clean Ir(111), N atom (in FN; bonded to F, and to Ir of the surface) of reacted NF3 (split into FN (on Ir) and 2 × F (on Ir)), at a coverage of 0.98/nm² / r2SCAN on r2SCAN+rVV10 geometries (remark: other products may be lower) / ground-state q_Bader(N): 0.04 e / Bader charge of N with the core hole (hole charge included): -0.24 e / screening electrons gained by the adsorbate with the core hole (Bader count, which overstates charge transfer): 1.12
amorphous Si3N4 surface with 4.3 NH2 nm⁻² and 4.3 NH nm⁻², reaction [C2H3O2]* + MoOF4 → F* + [C2H3O2]MoOF3 at a full inhibitor layer of acetic acid (bound by AcOH + NH2* → C2H3O2* + NH3; 4.3 per nm²), slab cell with a surface area of 1.16 nm² / HSE06-D3(BJ)//r2SCAN+rVV10 (remark: not checked against measurements; its edge-sharing tetrahedra may be unusually reactive; its electronic state is in doubt; one patch of a glass that a learned potential made; the by-product is still bonded; the slab has a lower form) / energy of the intermediate complex still containing the by-product with respect to the isolated reactants: 0.86 eV
monoclinic HfO2 [P21/c], interstitial H next to interstitial N, net spin 1 μB at charge +3 and 0 μB at charge +2, in a metastable form at charge +2 / HISS (remark: the pair isn't bound at some charges; other motions may carry the capture; such barriers missed their lab check, and real ones can be far lower) / activation barrier for capture of an electron at charge +3, Marcus model: 0.52 eV
amorphous phase of InGaZnO4 (270 K/ps quench), O atom (bonded to 2 In and 1 Ga; 3.13 Å from the defect) at an O vacancy (charge 0; the missing O was bonded to 2 In and 1 Ga; nearest metals Ga at 1.7 Å, In at 2.0 Å, In at 2.5 Å, Zn at 2.9 Å and In at 3.0 Å) / LAK on r2SCAN geometries (remark: such values missed their lab check; a learned potential made the glass) / ¹⁷O quadrupolar coupling constant C_Q: 4.19 MHz
interstitial hydrogen near the interface between amorphous HfO2 and the underlying amorphous In3GaZn2O8, depth of 0.8 Å in amorphous In3GaZn2O8 from interface 2, 1 O neighbor(s) in charge state +1, 1 In neighbor(s) in charge state -1 / TASK (remark: one site in one model; one charge is only metastable; the same calculation in HSE06 missed its lab check) / thermodynamic charge-state transition energy (+1/-1) measured from the valence band top of amorphous In3GaZn2O8: 2.86 eV
wurtzite AlN with 8.33% Gd on the cation sublattice, -3% biaxially strained (0001) film, disorder represented by a single Al44Gd4N48 SQS, concerted polarization flip through the flat-layered hexagonal structure / r2SCAN+rVV10 / spontaneous polarization P_s (half the switched charge along c): 142.4 μC cm⁻² / average displacement of the anions with respect to the cations: 1.289 Å / anion effective charge Z_eff averaged over its displacement: -2.90 e
P21/c Hf0.25Zr0.75O2 with 6.25% of the cations replaced by Sc, charge-balanced by O vacancies at 1.56% site concentration, cell and ions relaxed to zero stress, single Zr23Hf7Sc2O63 SQS cell / HSE06 (remark: not checked against measurements) / shortest pseudocubic lattice parameter: 5.148 Å / pseudocubic lattice parameter b_pc, with a_pc ≤ b_pc ≤ c_pc: 5.186 Å / length of the longest pseudocubic cell edge: 5.312 Å
layered hexagonal phase of AlN with an ytterbium cation fraction of 25%, constrained to stay flat, cell and ions relaxed to zero stress, single Al36Yb12N48 SQS cell / r2SCAN+rVV10 (remark: not checked against measurements) / a-axis length: 3.438 Å / lattice parameter c: 4.404 Å
an O vacancy near the interface of SiO2 on 4H-SiC(1-100), 3.2 Å into the amorphous SiO2 from interface 2, at a site bonded to 2 Si, Fermi level at the VBM of 4H-SiC, against O2 molecules / HISS (remark: one site in one model; not converged with the cell's size; not checked against measurements) / defect formation energy E_f for q = +2: 5.76 eV
a-InGaZnO (In:Ga:Zn = 10:1:1), In atom (bonded to 6 O; to 4 O without the defect; 2.56 Å from the defect) at interstitial H (charge -1; as a hydroxyl; nearest metals Zn at 2.5 Å, In at 2.6 Å, In at 2.6 Å, In at 3.0 Å and In at 3.3 Å) / LAK on r2SCAN geometries (remark: such values missed their lab check, which had only other elements; a learned potential made the glass; it may ionize in a larger cell; metals trap two of the electrons, and in HSE06 such forms are almost never as stable as charge +1) / C_Q(¹¹⁵In): 374 MHz
clean Cu(111), reaction Mo(NtBu)2(NMe2)2 → Mo(NtBu)2(NMe2)* + NMe2* (Mo(NtBu)2(NMe2)2 = bis(tert-butylimido)bis(dimethylamido)molybdenum), 1.48 nm² slab cell, gas phase at 10 Pa / transition-state theory on optB88-vdW//r2SCAN+rVV10 (remark: r2SCAN+rVV10 missed its lab check on sticking probabilities; the product can fall back, so it assumes a further step that takes 1 s) / base-10 logarithm of the per-site net rate in s⁻¹ at 150 °C, assuming no competing reactions: 2.6 / base-10 logarithm of the per-site net rate in s⁻¹ at 250 °C, assuming no competing reactions: 0.1 / base-10 logarithm of the per-site net rate in s⁻¹ at 350 °C, assuming no competing reactions: -2.5 / base-10 logarithm of the per-site net rate in s⁻¹ at 450 °C, assuming no competing reactions: -4.4
gallium-doped Hf0.5Zr0.5O2 in the polar Pca2_1 phase, Ga on 6.25% of cation sites with compensating V_O on 1.56% of O sites, Hf15Zr15Ga2O63 SQS supercell, one configuration, matched to the polar phase's (001) plane at +3% biaxial strain, own lowest-energy orientation / LDA (remark: not checked against measurements) / relative phase energy with the monoclinic film taken as zero: 79.8 meV per formula unit
splitting of surface-bound SiH2OCH(CH2N(CH3)2)(CH3) into surface-bound SiHOCH(CH2N(CH3)2)(CH3) and one H adatom on the NiSi2(111) slab terminated by silicon / harmonic transition-state theory on RPBE//rev-vdW-DF2 / decadic logarithm of the forward rate coefficient in s⁻¹ at 200 °C: 4.7 / decadic logarithm of the forward rate coefficient in s⁻¹ at 300 °C: 6.2 / decadic logarithm of the forward rate coefficient in s⁻¹ at 400 °C: 7.3 / lg(k_rev/s⁻¹) at 300 °C, site-normalised, unit coverages: 8.0
gas-phase reaction WCl5(OH) → WCl5 + OH / ωB97M(2)//PBE0-D3(BJ) (remark: not checked against measurements; spin-orbit coupling is treated only roughly) / bond dissociation energy at 298 K (as an enthalpy): 282.7 kJ/mol
SiH3Cl adsorbed on Si-terminated C49-TiSi2(021) (axes a < c < b) / detailed balance with unit sticking on optB88-vdW//rev-vdW-DF2 (remark: the same calculation in rev-vdW-DF2 missed its lab check on binding energies) / desorption rate constant at 200 °C, log10(k/s⁻¹): 12.2 / desorption rate constant at 300 °C, log10(k/s⁻¹): 12.8 / desorption rate constant at 400 °C, log10(k/s⁻¹): 13.2
gas-phase reaction Mo(OtBu)4 → Mo(OtBu)3 + OtBu / a collision-limit estimate on PBE0-D3(BJ) (remark: not checked against measurements; a ground state's spin is unsure) / log10 of an upper bound on the high-pressure rate constant in s⁻¹ at 200 °C: -12.4 / log10 of an upper bound on the high-pressure rate constant in s⁻¹ at 300 °C: -6.6 / log10 of an upper bound on the high-pressure rate constant in s⁻¹ at 400 °C: -2.6